Simulation summary

* GdGa18B5N24 [P1]: r²SCAN shear modulus μ 101 GPa, tensile modulus 258 GPa